Calculated properties

alpha-quartz SiO2 (P3221), vacancy–magnesium complex (v_O–Mg_Si), net spin moment: 0 μB for charge 0, 1 μB for charge -1, metastable defect configuration for charge -1
functional: r2SCAN meta-GGA
remark: one vibration describes it poorly; such values missed their lab check
Huang Rhys factor (charge 0, from the geometry of charge -1): 82
effective phonon energy (charge 0, along the 0/-1 configuration coordinate): 31 meV
effective phonon energy (charge -1, along the 0/-1 configuration coordinate): 18 meV
emission width at 0 K (hole capture at charge -1): 0.53 eV